Calculated properties

Compound; Space group; Functional; Result
Ba2Mo2N5; C2/m; r²SCAN; "magnitude of the Mo quadrupole coupling constant 7.06 MHz; maximum molybdenum nuclear quadrupole resonance (NQR) frequency 2.07 MHz"
AlCa2MnO5; Ima2; r2SCAN+U; "shear modulus 65.6 GPa; modulus of elasticity 170 GPa; Poisson's ratio (μ) 0.30; crystallographic density Dx 3.73 g/cm^3; bulk modulus of elasticity 138 GPa; universal anisotropy index A^U 0.33"